First-principles data

formula  symmetry  case  theory  remark  result
an O vacancy near the interface of monoclinic HfO2(001) on amorphous SiO2  -  1.5 Å into the monoclinic HfO2 from interface 1, at a site bonded to 3 Hf  HISS  one site in one model; one charge is only metastable; the same calculation in HSE06 missed its lab check  height of the -1/-2 charge-state transition level above the valence band maximum of monoclinic HfO2 6.81 eV
amorphous In-Ga-Zn-O (In:Ga:Zn = 4:1:1)  -  O atom (bonded to 4 In; 3.44 Å from the defect) at an O vacancy holding one H (charge -1; as H on metal; the missing O was bonded to 1 In and 2 Ga; nearest metals Zn at 1.7 Å, In at 1.8 Å, In at 2.3 Å, In at 2.4 Å and Ga at 3.5 Å)  DFT (r2SCAN)  such values missed their lab check; a learned potential made the glass; metals trap two of the electrons, and in HSE06 such forms are almost never as stable as charge +1  ¹⁷O C_Q 0.75 MHz; EFG asymmetry parameter η 0.55
molybdenum phosphide  P-6m2  unsupported (0001) film with a thickness of 1.75 nm, made, 11 atomic layers, both faces Mo-terminated, with 5.5 N atoms/nm² adsorbed in an ordered layer on the top face  DFT (r2SCAN)  -  adsorption height of N relative to the highest film atom 0.95 Å; shortest N–Mo adsorbate–substrate distance 1.94 Å
ruthenium  P63/mmc  Ta replacing Ru at the 1/3⟨11-20⟩(0001) edge dislocation, Burgers vector 1/3⟨11-20⟩, line along ⟨1-100⟩, glide plane (0001), one defect per 9.3 Å of line  DFT (PBEsol)  -  distance between Ta and its closest neighboring atom in the bulk 2.66 Å; q_Löwdin(Ta), bulk 0.14 e
uncovered (111) face of CoSi2 with a terminal silicon–cobalt–silicon trilayer  -  C atom (in CH3Zn; bonded to 3 H and Zn) of reacted ZnMe2 (split into CH3Zn (on Co) and CH3 (on Si)), coverage 0.91 per nm²  PBEsol ΔSCF on r²SCAN+rVV10 geometries  its lab check passed, but had no case like this; other products may be lower  EB(C 1s) (EF = 0, calibrated to one experimental line) 283.11 eV
reaction in water in which HO2⁻ oxidizes the Si-H bond of Si(GeH3)2(SiH3)-H (a molecular model of SiGe)  -  3 further explicit waters, etchant at 1 mol/L, multistep oxidation  r²SCAN-D4/SMD//B3LYP-D4  this method missed its lab check  Δ‡G at 25 °C (greatest increase from the reactants or any preceding local minimum) 48.1 kJ/mol; decadic logarithm of the Eyring–Polanyi rate per bond in s⁻¹ at 25 °C with etchant at 1 mol dm⁻³ 4.4
ordered In0.75Al0.25As  P-43m  Cl(As) center, an ordered alloy, with the pure elements as reservoirs  r²SCAN+rVV10 with HSE06 band edges  not checked against measurements  midgap formation energy -0.39 eV; favored charge state for the Fermi level at the gap center 2 e
gas-phase dissociation CoMe(CO)2 → CoMe(CO) + CO  -  -  B2GP-PLYP-D3(BJ)//ωB97X-D3(BJ)  not checked against measurements  bond dissociation energy at 0 K 0.75 eV
gaseous Ir(OH)2  -  name: dihydroxoiridium  B2GP-PLYP-D3(BJ)//ωB97X-D3(BJ)  not checked against measurements  negative-ion vertical detachment energy 2.17 eV
F_O defect in a-In-Ga-O (In/Ga = 1/2)  -  at an O site originally bonded to Ga at 1.85 Å, In at 2.12 Å, In at 2.19 Å, Ga at 2.21 Å  HISS  a learned potential made the glass; not checked against measurements; one site in one model; the ion has left its site, so it's more like an interstitial near a neutral vacancy  (+/-) defect level below the bottom of the conduction band -0.27 eV
H/Si(110) at a coverage of one H on every top-layer Si atom  -  etch step (*Si)SiCl3 → *SiCl + SiCl2(g) (SiCl2 leaving; once the site has reacted with 2 HCl), 1.25 nm² cell  rev-vdW-DF2//r²SCAN+rVV10  r2SCAN+rVV10 missed its lab check on desorption; may include the relief of strain in an etched pit  energy of reaction to form the isolated products -0.45 eV
hexagonal La2O3  P-3m1  C on La's site, charge +3, spin 1, about C1 symmetry  hybrid DFT (HSE06)  a lower, rearranged state exists; not fully relaxed  total spin population on the C atoms 0.00 electrons; total spin population on the La atoms 0.00 electrons; total spin population on the O atoms 2.01 electrons
InGaZnO4 (amorphous)  -  O atom (bonded to 1 In, 1 Ga and 1 Zn at 1.85 to 2.01 Å), defect-free, quenched sample 1  LAK on r²SCAN geometries  such values missed their lab check; a learned potential made the glass  ¹⁷O C_Q 4.86 MHz
the gas-phase ion-pair formation e⁻ + V(OH) → V⁺ + OH⁻ + e⁻  -  -  ωB97M-V//ωB97X-D3(BJ)  not checked against measurements  thermodynamic threshold (T = 0 K) 9.22 eV
4H-silicon carbide  -  C(Si)-O(i) complex, 4H polytype, charge 0, C1 symmetry, local vibrational mode: the highest of 6, an asymmetric C-O-Si stretch  RPBE at r²SCAN's lattice  -  harmonic vibrational frequency 1200 cm⁻¹
gas-phase reaction TiEt2 → TiEt + Et  -  -  a collision-limit estimate on ωB97M(2)//PBE0-D3(BJ)  not checked against measurements; a ground state's spin is unsure  maximum possible log10 k∞ at 200 °C, k∞ in s⁻¹ -7.4; maximum possible log10 k∞ at 300 °C, k∞ in s⁻¹ -2.7; maximum possible log10 k∞ at 400 °C, k∞ in s⁻¹ 0.5
bare C54-TiSi2(001)  -  reaction HfCl4 → HfCl3* + Cl* at a full inhibitor layer of bis(dimethylamino)dimethylsilane (bound by SiMe2(NMe2)2 → SiC4H12N* + C2H6N*; 1.3 per nm²), 1.57 nm² cell, gas at 10 Pa  transition-state theory on r²SCAN+rVV10  not checked against measurements; from a constrained structure, not a true saddle; other bonds change too; the rate leaves out the wait in a deeper state, so may be far too fast; the slab has a lower form; the top may be a constrained point on the way into the layer; with estimated vibrations  Arrhenius activation energy at 250 °C, relative to the adsorbed state 0.12 eV; log10 of the frequency factor for reaction of the adsorbed molecule in s⁻¹ at 250 °C 13.5; decadic logarithm of the rate coefficient in s⁻¹ for reaction out of the adsorbed state at 250 °C 12.4; log kb (base 10, backward reaction, s⁻¹) at 250 °C -13.1; lg of the reactive collision probability at the surface at 250 °C -1.9
amorphous SiBCN (hydrogen content 8 at.%, cell composition Si28B24N54C8H10)  -  reaction Si-C + HF → Si-F + H-C of one molecule with one Si-C bond, at one 1.9 Å bond picked as typical, with the attacked Si bonded to 3 N and 1 C, and the leaving C to 2 B and 2 Si at angles of 99°, 107° and 119° to the bond  PBE0-D3(BJ) on r²SCAN+rVV10 geometries  the glass is a bond-switching model; this glass's gap and easiest reactions may be those of defects  calculated band gap Eg at Γ of the pristine host (no molecule present) 4.09 eV
an As dangling bond (backed by two Ga and one Al) near the interface of Al2O3 on As-terminated GaAs(001)  -  1.0 Å into the GaAs from interface 2, the lower As-terminated (001) face of GaAs against Al2O3, total charge +1, reaction: among the atoms of As-H + H in a bond of the channel, a step that breaks As-Al and As-H and forms As-H and Ga-As  HISS + transition-state theory with a kT/h prefactor  one path at one site in one model; a more direct path may be much lower; not checked against measurements  lg(kf/s⁻¹), ZPE-corrected, at 125 °C 4.1; lg(kf/s⁻¹), ZPE-corrected, at 400 °C 7.9; log10(k_reverse [s⁻¹]) at 125 °C, incl. ZPE -9.0; log10(k_reverse [s⁻¹]) at 400 °C, incl. ZPE 0.2
amorphous In-Ga-Zn-O (In:Ga:Zn = 2:3:1)  -  O atom (bonded to 2 In, 1 Ga and 1 Zn; 2.80 Å from the defect) at an O vacancy holding one H (charge -1; as H on metal; the missing O was bonded to 1 In and 2 Ga; nearest metals Ga at 1.8 Å, Ga at 1.8 Å, In at 2.1 Å, Ga at 3.6 Å and Ga at 3.6 Å)  LAK on r²SCAN geometries  such values missed their lab check; a learned potential made the glass; it may ionize in a larger cell; metals trap two of the electrons, and in HSE06 such forms are almost never as stable as charge +1  ¹⁷O C_Q 2.75 MHz
the gas-phase dissociative ionization e⁻ + GeH3Cl → GeH3⁺ + Cl + 2 e⁻  -  -  PBE0-D3(BJ)//ωB97X-D3(BJ)  not checked against measurements  thermodynamic threshold (T = 0 K) 12.08 eV
centrosymmetric orthorhombic (Pbcn) HfO2 with Ce dopants on 6.25% of the metal sites  -  clamped to the polar phase's (111) plane at +2% biaxial strain, in its own lowest orientation, one quasi-random Hf30Ce2O64 cell  r²SCAN+rVV10  -  V/N_cation 36.22 Å3; in-plane film stress, averaged over the two in-plane directions (tensile > 0) 2.5 GPa
fluorosilicate glass (SiOF) with 7% F (modelled as Si36F8O68)  -  reaction Si-F + HF → Si-F + HF of one molecule with one Si-F bond, at one 1.58 Å bond picked for a low transition state, with the attacked Si bonded to F at 1.58, O at 1.60, O at 1.61 and O at 1.61 Å, and the leaving F to Si at 1.58 Å, the 2nd of 2 such  rev-vdW-DF2 on r²SCAN+rVV10 geometries  the same calculation in r2SCAN+rVV10 missed its lab check on reaction energies; the glass is a bond-switching model; an exchange, so it measures only a rearrangement of the glass  E_products − E_reactants (free molecule and empty glass as reactants, byproduct removed to the gas phase) 0.00 eV
bare TiN(100) slab  -  reaction Ru(PhEt)(Et-chd) → Ru(PhEt)* + Et-chd* (Ru(PhEt)(Et-chd) = (1-ethyl-1,4-cyclohexadiene)(ethylbenzene)ruthenium) at a full inhibitor layer of ethanol (bound by EtOH → C2H5O* + ½ H2; 6.7 per nm²), less one molecule per cell,, 1.78 nm² cell  rev-vdW-DF2//r²SCAN+rVV10  not checked against measurements; from a constrained structure, not a true saddle; its electronic state is in doubt  transition-state energy referenced to the reactants at infinite separation 5.14 eV; Ea from the adsorbed state 5.81 eV; shift of the transition-state energy by the inhibitor, inhibited less uninhibited surface, each at its best site 4.75 eV
amorphous Si2N2O  -  reaction Si-N + H2 → Si-H + H-N of one molecule with one Si-N bond, at one 1.88 Å bond picked for a low transition state and for a low product, with the attacked Si bonded to 4 N, and the leaving N to 3 Si at angles of 89° and 156° to the bond  r²SCAN on r²SCAN+rVV10 geometries  the same calculation in r2SCAN+rVV10 missed its lab check on reaction energies; a learned potential made the glass  reaction energy relative to the gas-phase molecule and the pristine glass (negative = exothermic) -0.65 eV
Co  Fm-3m  vanadium (V, which isn't a vacancy) on Co's site  DFT (PBEsol)  the same calculation in RPBE missed its lab check  principal value of the isotropic elastic dipole tensor, P (positive = expansive) 0.5 eV
H_i point defect near the interface of a-Al2O3 on a-InGaZnO4  -  0.4 Å into the amorphous InGaZnO4 from interface 2, bonded to 1 O at charge +1, bonded to 1 In at charge -1, Fermi level at the VBM of amorphous InGaZnO4, against H2 molecules  hybrid DFT (HSE06)  one site in one model; not checked against measurements  formation energy (q = +1) -3.39 eV
the gas-phase dissociative electron attachment e⁻ + GeHMe → GeH + CH3⁻  -  -  r²SCAN-D4//ωB97X-D3(BJ)  not checked against measurements  thermodynamic threshold (T = 0 K) 2.64 eV
interstitially incorporated O2 molecule in amorphous indium-gallium oxide (In:Ga molar ratio of 2:1)  -  mean over sites beside voids, Fermi level at the conduction band minimum, against O2 gas  DD-PBE0  a learned potential made the glass; not checked against measurements, and a related check on crystals missed; without dispersion  defect formation energy, q = 0 1.56 eV; defect formation energy, q = -1 0.35 eV; defect formation energy, q = -2 -0.36 eV
the aqueous cleavage of the Si-O bond of Si(CH3)(OH)2-OSiH3 (a cluster model of a low-k organosilicate) by water  -  3 further explicit waters, in pure water, associative path  ωB97M-V/SMD//B3LYP-D4  this method missed its lab check  electronic energy of the reactant complex relative to the isolated reactants -40.4 kJ/mol; electronic energy of the first transition state (Si–O bond formation with 2 hydrogen transfers) with respect to the isolated reactants 46.9 kJ/mol; Eel(adduct intermediate) − Eel(separated reactants) 42.9 kJ/mol; ΔE(TS2, Si–O cleavage + H transfer) vs. separated reactants 47.7 kJ/mol; electronic energy of the post-reaction complex with respect to the separated reactants -23.1 kJ/mol
the reaction acac* → CH3C(O)CHC(CH2)O* + H* on Si-terminated IrSi(011) (axes b < a < c)  -  acac: acetylacetonate  RPBE//rev-vdW-DF2  not checked against measurements  reaction energy for separately adsorbed reactants and products -0.15 eV
added Cs atom in organosilicate glass (SiCOH), methyl-to-silicon ratio 2:3  -  charge +1, mean over cells  r²SCAN+rVV10 on r²SCAN geometries  not checked against measurements; the glass is a bond-switching model  ΔE‡ for 10 Å migration from the lowest-energy site 0.94 eV